Computed values

We ran PBEsol on HSE06 geometries on N on O's site next to Nb on Zr's site in monoclinic ZrO2 (P21/c) (charge -1, spin 1/2, on the O site with 4 Zr at a mean 2.21 Å, about C1 symmetry, nucleus: Zr with 7 O at 2.05 to 2.28 Å, 3.43 Å from the atom with the most spin) (remark: hardly checked against measurements for such a metal; the isotropic part lacks core polarization) and found that its axial ⁹¹Zr hyperfine coupling b (A∥ = a + 2b) is 0.71 MHz.
We ran rev-vdW-DF2 on r2SCAN+rVV10 geometries on the reaction Ta-N + H2 → Ta-H + H-N of one molecule with one Ta-N bond in a-Ta3N5 (for one 2.15 Å Ta–N linkage taken as typical, its attacked Ta having 6 bonds to N and its outgoing N bridging 4 Ta at 77°, 103° and 163° to the linkage) (remark: barely checked against measurements; a learned potential made the glass; probably about 0.2 eV too low, to judge by coupled cluster on molecules; the search is unsure in glasses with a metal; the attacked bond doesn't fully break) and found that its transition-state energy (relative to the free gas and the empty glass) is 1.80 eV.
When the band of the O-H stretch of weakly hydrogen-bonded OH bonded to Si (the lower in wavenumber of 2 such; one mode per cell) at the reacting site before the step O-HfBr3* + NH3 → O-HfBr2(NH2)* + HBr (earlier: HfBr4 binds at O-H and loses Br as HBr) on α-cristobalite SiO2(101) surface with 4.9 single silanol groups per nm² (1.6 nm² per periodic cell) is calculated with rev-vdW-DF2 (remark: such values missed their lab check in r2SCAN+rVV10), the harmonic wavenumber is 3478 cm-1.
We ran r2SCAN on Br on O's site in Pb2ZrTiO6 (R3m) (on the 9b site with 1 Ti + 1 Zr neighbours at a mean 2.05 Å) and found that its distance from the Br atom to its nearest neighbour, Ti (charge +1) is 2.43 Å and its displacement of the Br atom from the lattice site (charge +1) is 0.39 Å.
We ran LDA on r2SCAN+rVV10 geometries on a shorted capacitor of wurtzite Ga0.67Sc0.33N (0001) between Au(111) electrodes (8 cation planes thick, ordered alloy with zigzag chains of the rarer cation, fcc Au strained to fit the film, abrupt single-domain model) (remark: the same calculation in r2SCAN+rVV10 missed its lab check; includes any change in the interface's bonding) and found that its change in the electron barrier on polarization switching (pointing away from the electrode minus toward it) is 0.50 eV.
When C on O's site next to La on Al's site in α-Al2O3 (R-3c) (charge +1, spin 1/2, about C1 symmetry, nucleus: Al with 4 O at 1.75 to 2.14 Å and 1 C at 1.94 Å, 1.94 Å from the atom with the most spin) is calculated with PBEsol on HSE06 geometries (remark: this charge is never the stable one), the net spin on the atom (in its Voronoi cell) is 0.030 electrons.
When the reaction [Mo(H2O)6]³⁺ + C2H3O2⁻ ⇌ [Mo(C2H3O2)(H2O)5]²⁺ + H2O in aqueous solution (ligand, in any protonation state: acetate) is calculated with ωB97M-V/SMD//B3LYP-D4 with 12 explicit outer waters (remark: this method missed its lab check; the method's mean absolute error on like measurements is 2.5 log units), the log10 of the binding constant at 25 °C is 6.6 and the standard Gibbs energy of reaction at 25 °C is -37.8 kJ/mol.
When a Zn atom (bonded to 4 O; to 5 O without the defect; 2.92 Å from the defect) at an O vacancy (charge +2; the missing O was bonded to 3 In and 1 Zn; nearest metals In at 2.2 Å, In at 2.4 Å, In at 2.4 Å, Zn at 2.9 Å and Ga at 3.5 Å) in a-InGaZnO (In:Ga:Zn = 2:1:1) is calculated with r2SCAN (remark: not checked against measurements; a learned potential made the glass; includes a lasting rearrangement of the glass; without the cell's charged background, about 0.2 eV higher per unit of positive charge; with the core hole its sign may differ), the initial-state Zn 1s binding-energy shift (relative to its element's mean in the defect-free film) is -0.22 eV and the initial-state Zn 1s binding-energy shift (relative to the same atom without the defect) is 0.20 eV.
When a free-standing (110) slab, 1.14 nm thick, of Si2W (I4/mmm, no. 139) (slab of 5 atomic layers, ordered N adlayer (5.6 atoms/nm²) on the top surface) is calculated with RPBE on rescaled r2SCAN geometries (remark: not checked against measurements), the adsorption energy per N atom (against ½ N2, negative if bound, without zero-point energy) is -0.23 eV.
We ran RPBE + harmonic transition-state theory on rescaled r2SCAN geometries and vibrations on fluorine diffusing interstitially in N3Ta4 (I4/mmm, no. 139) (via F–N kick-out, lowest-diffusivity direction, almost isotropic) (remark: not checked against measurements) and found that its log10 of the diffusivity in m²/s (100 °C) is -38.6, its log10 of the diffusivity in m²/s (400 °C) is -24.3, its log10 of the diffusivity in m²/s (800 °C) is -17.7, its activation energy of diffusion (Arrhenius slope at 400 °C) is 2.37 eV and its log10 of the diffusion prefactor D0 in m²/s (400 °C) is -6.6.
When Ir(CH2CHCH2)* dissociation to Ir(CH2CHCH)* + H* at the (100) surface of iridium is calculated with r2SCAN+rVV10//rev-vdW-DF2 (remark: this method puts whole depositions too far uphill), the reaction energy (each species adsorbed separately) is -0.39 eV.
We ran r2SCAN ΔSCF on r2SCAN+rVV10 geometries on a C atom (in C2H7N, which has no bond to the surface; bonded to 3 H and N; one of 2 alike) of reacted Hf(NMe2)4 (split into C6H19HfN3 (with H from the slab, on Hf and O) and C2H7N (with H from the slab, with no bond to the surface)) on hydroxylated m-HfO2(-111) with 2.3 terminal OH, 2.3 bridging OH and 2.3 H2O per nm² (θ = 0.76 nm⁻²) (remark: its lab check passed, but had no case like this; other products may be lower) and found that its core-level C 1s binding energy (from the vacuum level of the adsorbate-free surface, calibrated to one measured line) is 291.22 eV.
When the cleavage of CNH* into NH* and C* on Al/Cu-terminated θ-CuAl2(101) is calculated with rev-vdW-DF2, the C-N distance in the transition state (breaking bond) is 2.12 Å, the magnitude of the transition state's imaginary frequency (rigid slab) is 345 cm-1, the net Bader charge on the adsorbate in the transition state is -3.11 e and the zero-point correction to the forward barrier is -0.05 eV.
We ran HISS on an O vacancy with added 2 H near the interface of SiO2 on relaxed Si0.25Ge0.75(001) (at a depth of 0.0 Å in amorphous SiO2 from interface 1) (remark: one site in one model; one charge is only metastable; the passivant doesn't stay bonded at the defect; the same calculation in HSE06 missed its lab check) and found that its transition level above valence band of Si0.25Ge0.75 (+2/0) is -1.53 eV and its transition level above valence band of Si0.25Ge0.75 (+1/0) is -3.15 eV.
We ran HSE06 on r2SCAN geometries on an O atom (bonded to 2 In, 1 Ga and 1 Zn at 1.87 to 2.20 Å) in a-InGaZnO (In:Ga:Zn = 3:2:1) (quenched, defect-free, sample ID 8) (remark: such values missed their lab check; a learned potential made the glass) and found that its quadrupole coupling C_Q of ¹⁷O is -2.94 MHz.
When a defect pair of a nitrogen vacancy and an oxygen-on-nitrogen substitution (VN–ON) in β-N4Si3 (3-fold Si-coordinated N site (mean distance 1.73 Å) and 3-fold Si-coordinated N site (mean distance 1.74 Å), total magnetic moment 0 μB for q = 0 and 1 μB for q = -1, metastable configuration for q = -1) is calculated with HSE06 (remark: such energies were too low in their lab check), the vertical emission energy if radiative (electron capture at charge 0) is 0.36 eV, the vertical photoionization energy (electron release from charge -1) is 2.26 eV, the vertical emission energy if radiative (hole capture at charge -1) is 3.50 eV and the vertical photoionization energy (hole release from charge 0) is 5.41 eV.